crystal	symmetry	theory	calculated direct gap E_g^dir [eV]
half-Heusler TiNiGe	F-43m, no. 216	DFT-HSE06	1.85